First-principles data

Task: estimate the optB88-vdW//rev-vdW-DF2 result for the N-transfer step from adsorbed NBN to the Rh(211) surface, NBN* → BN* + N* (remark: not checked against measurements).
Answer: energy change of the surface reaction, each species adsorbed on its own -0.52 eV

Q: What does PBE0-D3(BJ)//ωB97X-D3(BJ) give for the gas-phase dissociative electron attachment e⁻ + Htriaz → (CH3)2CHNHNNC(CH3)2 + H⁻ (parent molecule: 1,3-diisopropyltriazene) (remark: not checked against measurements)?
A: The 0 K thermochemical threshold energy is 2.49 eV.

Q: What does r2SCAN+rVV10 give for the ligand transfer F* + AlCl2(CH3) → Cl* + AlFCl(CH3), which hands Cl to a top Hf atom (originally bonded to 5 F and 1 O) on a-HfO$_2$ with an areal fluorine density of 6.7×10¹⁴ cm⁻² (simulation cell with a 1.19 nm² cross-section parallel to the surface) (remark: one patch of a glass that a learned potential made; the surface is metastable, as it has a lower form)?
A: The change in zero-point energy from the adsorbed state to the transition state is 0.00 eV, the zero-point vibrational energy correction to the TS energy, with separated reactants as the zero of energy is 0.05 eV, the ZPE correction to E$_{ads}$ before reaction is 0.05 eV and the zero-point energy correction to the reaction energy, from separated reactants to separated products is 0.00 eV.

Q: What does r2SCAN meta-GGA give for β-Ga2O3 (C2/m) with Cl on 2.78% of the O sites (1.6×10²¹ cm⁻³) (periodic array of neutral dopants, site beside 3 Ga (1 of them tetrahedral), at the undoped r2SCAN lattice, site symmetry m, no spin-orbit coupling) (remark: not checked against measurements)?
A: The rms electron–defect scattering matrix element of the dopant multiplied by supercell volume Ω, for q = 0.67 Å⁻¹ at 1.21 eV from the conduction band edge is 28 eV Å³.

Task: estimate the scalar-relativistic LDA result for a pair of neutral Sc and Tc atoms in vacuum (lowest-energy electronic solution found, vs. two non-interacting atoms) (remark: not checked against measurements).
Answer: interaction energy at a separation of 1.2 Å 32.09 eV, interaction energy at a separation of 1.3 Å 16.22 eV, interaction energy at a separation of 1.4 Å 6.430 eV, interaction energy at a separation of 1.5 Å 0.666 eV, interaction energy at a separation of 1.6 Å -2.452 eV and interaction energy at a separation of 1.8 Å -4.844 eV

Task: estimate the r2SCAN+rVV10 result for a surface Si atom (bonded to 4 Co and 2 Si, and to C of the adsorbate; 1.0 Å below the adsorbate-free surface's top heavy atom) beside reacted CF (split into C (on Si) and F (on Si)) on clean Si-Co-Si trilayer-terminated CoSi$_2$(111) (surface concentration Γ = 0.91 nm⁻²) (remark: other products may be lower).
Answer: smallest bond length d(Si–Co) 2.28 Å, Si-Co bond length (max) 2.54 Å, shortest Si–Si bond length 2.52 Å, longest Si-Si bond distance 2.58 Å and Si(surface)-C(adsorbate) bond distance 1.90 Å

Q: What does harmonic transition-state theory on rev-vdW-DF2 give for the reaction AlCpCl2* → AlCpCl* + Cl* on Al/Co-terminated CoAl(110) (remark: this method missed its lab check on barriers)?
A: The 200 °C forward rate constant, log10(k/s⁻¹) is 11.8, the 300 °C forward rate constant, log10(k/s⁻¹) is 11.9, the 400 °C forward rate constant, log10(k/s⁻¹) is 12.0, the common logarithm of the rate constant of the back reaction in s⁻¹ per site, at 300 °C and unit coverages is 10.4 and the log10 of the reaction probability per gas-surface collision at 300 °C is 0.0.

Task: estimate the r2SCAN+rVV10 result for one Ir atom on free-standing monolayer 1H-MoS2 with a 21.8° tilt boundary of pentagons and heptagons, with Mo-Mo bonds (remark: this method missed its lab check).
Answer: depth of the deepest binding site below the free-atom energy (positive if bound) 6.42 eV, energy at the top of the pass-through barrier, relative to the atom far from the sheet -5.23 eV, energy relative to bulk Ir at its deepest site 1.16 eV, transition-state energy of through-layer migration, bulk iridium as reference 2.36 eV, energy relative to an adatom on the pristine sheet at its deepest site -3.22 eV and energy at the through-sheet saddle point with respect to an adatom on the defect-free sheet -2.03 eV

Q: What does dielectric-dependent range-separated hybrid r2SCAN give for Ti adatom on free-standing monolayer SnO (remark: the same atoms are lower as another defect; such values missed their lab check)?
A: The (2+/1+) defect level above the top of the valence band is 1.81 eV, the (2+/1+) defect level below the bottom of the conduction band is 3.81 eV, the (+2/+1) charge transition level relative to the vacuum level is -5.25 eV, the (1+/0) defect level above the top of the valence band is 3.03 eV, the (1+/0) defect level below the bottom of the conduction band is 2.59 eV and the (+1/0) charge transition level relative to the vacuum level is -4.02 eV.

Q: What does DFT (PBEsol) give for single missing O atom in a stack of monoclinic HfO$_2$(010) between two TiN(001) electrodes with 3.7 further O atoms per nm² (at interface 2, 2.0 Å away from the last atomic plane of the electrode, bonded to 2×Hf and 1×Ti, 9.4×10¹³ cm⁻²) (remark: one site in one model; the defect moves or rebonds away from this site; includes another atom's leaving its site; includes a wider rearrangement of the stack; not checked against measurements)?
A: The E$_{form}$ (E$_F$ = electrode Fermi level, μ referenced to molecular O$_2$) is 3.49 eV, the scavenging energy of this site's O into the electrode onto an inner N site, the displaced N moving towards or into the interface (negative if favorable) is 4.09 eV, the scavenging energy for moving this site's O into an existing N vacancy in the electrode (negative = favourable) is -0.57 eV and the O transfer energy from this site to the nearer interface (negative = favourable) is 1.37 eV.

Q: What does optB88-vdW//rev-vdW-DF2 give for the reaction Al(acac)(CH3)2* → Al(acac)(CH3)* + CH3* on Al-terminated RuAl(100) (acac: acetylacetonate) (remark: this method puts whole depositions too far uphill)?
A: The energy change of the surface reaction, each species adsorbed on its own is 0.01 eV.

Q: What does r2SCAN meta-GGA give for $\mathrm{C_{O}}$ in MgO (ground-state configuration in each charge state) (remark: the supercell may bias an open shell's anisotropy; not checked against measurements)?
A: The slope of defect formation energy vs. (001) biaxial tensile strain, charge state -1, Fermi level at VBM is -139 meV/%, the dE_f/dε for uniaxial stress ∥ [110] (ε > 0 in tension, q = -1, E$_F$ = E$_{VBM}$, min. over orientations) is -87 meV/% and the formation energy change per unit tensile strain under [110] uniaxial stress, highest value over orientations, q = -1, E$_F$ at the valence band maximum is -45 meV/%.

Q: What does ωB97X-D3(BJ) give for gaseous WOCl4(SMe2)⁻ (doublet, anion of: tetrachloro(dimethyl sulfide)oxotungsten)?
A: The internuclear separation R(W–O) is 1.675 Å, the minimum W–Cl distance between central atom and ligand is 2.366 Å, the maximum centre-to-ligand W–Cl distance is 2.388 Å, the internuclear separation R(W–S) is 2.886 Å, the smallest angle between two W–Cl bonds at the same W atom is 88 degrees and the largest Cl–W–Cl bond angle is 159 degrees.

Q: What does rev-vdW-DF2 give for the reaction SiHF3* → SiHF2* + F* on Ir(211) (remark: not checked against measurements)?
A: The energy change of the surface reaction, each species adsorbed on its own is -0.06 eV.

Task: estimate the optB88-vdW//r2SCAN+rVV10 result for the reaction O-H* + HfCl4 → O-HfCl3* + HCl at a full inhibitor layer of tris(dimethylamino)(methyl)silane (bound by SiMe(NMe2)3 + H* → SiC5H15N2* + C2H7N; 1.4 per nm²) on amorphous SiO2 with 4.1 OH per nm² (1.45 nm² cell) (remark: not checked against measurements; one patch of a glass that a learned potential made; the slab has a lower form).
Answer: apparent activation energy relative to the separated reactants -0.20 eV, activation energy from the adsorbed state 0.70 eV, change in transition-state energy due to the inhibitor (inhibited − uninhibited, most favorable site on each) 0.50 eV, reaction energy with the products still adsorbed, referenced to the separated reactants -0.22 eV and reaction energy including product desorption, relative to the separated reactants 0.09 eV

Task: estimate the HSE06 hybrid DFT result for Fe on C's site in 4H-SiC (P63mc) (on the 2a site with 4 Si neighbours at a mean 1.89 Å, with the pure elements as reservoirs) (remark: a hybrid suits this metal reservoir poorly; not checked against measurements).
Answer: formation energy E$_f$ of the defect with charge -2 for a Fermi level at the top of the valence band 11.91 eV